Ni<sub>5</sub>Pd<sub>4</sub> [I4/mmm] | r2SCAN | formation energy per atom: 0.02 eV atom⁻¹